First-principles data

(010)-oriented fergusonite NbLuO₄ surface, film 10.8 angstroms in thickness | DFT (r2SCAN) | E_vac − E_CBM: 3.64 eV
Mo2SeTe3 (C2/m), sheet, 1 layer | hybrid DFT (HSE06) (remark: doubtful) | E_vac − E_CBM: 3.56 eV